Calculations on SrMn2F6 in P-31m (at 300 K) with r²SCAN+U yield a median mean free path Λ of thermal energy carriers of 14 nm, a median v<sub>g</sub> (heat carriers) of 2.4 km/s and a median heat-carrier lifetime of 5.3 ps.
With r²SCAN, we obtain for AgScSnS<sub>3</sub> in No. 63 (remark: has imaginary modes) a phonon ω<sub>min</sub> (imaginary modes negative) of -31 1/cm, a highest lattice vibrational frequency of 354 1/cm and a maximum ω<sub>LO</sub>(Γ) of 354 1/cm.
Calculations on MoSe<sub>2</sub> in No. 187 with r²SCAN and r²SCAN+rVV10 (remark: signs depend on the cell's orientation) yield an electronic part of the linear electro-optic coefficient r<sub>22</sub> of 0.03 pm/V.
Calculations on ZnRuSbO6 in P42nm with r²SCAN and HSE06 yield a max. thickness-shear k² of 0.0 %, a maximum clamped-film piezoelectric constant e<sub>31</sub>,f of 0.08 C/m2 and a largest piezoelectric energy harvesting (PEH) figure of merit of 0.04 GPa.
Calculations on GeSi in No. 51 with r²SCAN yield an ε<sub>∞</sub> of 13.4, an ionic permittivity of 0.02, an optical refractive index of 3.66, an optical birefringence of 0.018, a R (below E<sub>g</sub>) of 0.326 and an optical polarizability of 8.21 Å³ per formula unit.
Calculations on Cu<sub>2</sub>ZnSiTeSe<sub>3</sub> in No. 8 with r²SCAN yield a directionally averaged high-frequency permittivity of 9.10.
Calculations on CsNdNb2O7 in Pmc21 with r²SCAN yield a frequency of the strongest IR mode of 216 1/cm, an absolute infrared intensity of the most intense band of 1990 km/mol, a total infrared absorption intensity of 13756 km/mol and an ω<sub>LO</sub>,max of 942 1/cm.
Calculations on conduction-band electrons in CdInPS in No. 160 with r²SCAN + spin-orbit coupling yield a maximum PF/τ at 300 K of 1.3 ×10¹⁰ W/(m K² s), a maximum PF/τ at 600 K of 3.6 ×10¹⁰ W/(m K² s) and a maximum PF/τ at 900 K of 6.5 ×10¹⁰ W/(m K² s).